Simulation summary

We ran r2SCAN+D3(BJ) on ordered In0.5Ga0.5S0.25Te0.75 [P3m1] (remark: without LO-TO splitting) and found that its top zone-centre optical mode is 287 cm-1.
When Be4CdS5 [I-4m2] is calculated with PBEsol, the elastic modulus C13 is 65.63 GPa, the elastic modulus C33 is 147.4 GPa, the elastic modulus C44 is 54.07 GPa, the polycrystalline Poisson's ratio ν (Hill average) is 0.272, the aggregate compressional wave velocity VP is 6.872 km s⁻¹ and the polycrystalline transverse sound velocity is 3.846 km s⁻¹.
When Li3NbSeTe3 [R3m] is calculated with PBEsol, the atomic volume is 25 Å^3/atom.
We ran r2SCAN+D3(BJ) on TiMoSSe3 [P3m1] (-0.8% biaxial strain parallel to (0001)) and found that its lowest zone-center optical phonon frequency (negative if imaginary) is 25.67 cm-1.
We ran PBEsol on YSi2TaO8 [I-4] and found that its theoretical direct band gap is 3.554 eV.
We ran PBEsol on TiCr3 [Immm] and found that its electronic DOS in a window of about ±0.2 eV centered on the Fermi energy is 0.843 states/eV per atom and its Fermi-surface average of vF is 3.505 10⁵ m/s.
When ScI3 [R-3] (-3% biaxial strain parallel to (0001)) is calculated with PET-OMat-S+D3(BJ) (machine-learned potential) (remark: without LO-TO splitting), the top zone-centre optical mode is 267 cm-1.
We ran HSE06 on ZrNbSn [I4/mmm] (+3% biaxial strain parallel to (110)) and found that its electronic DOS in a window of about ±0.2 eV centered on the Fermi energy is 0.435 states/eV per atom, its energy difference ΔE with respect to the unstrained lattice is 36.94 meV per atom and its avg. in-plane stress (+ = tension) is 8.735 GPa.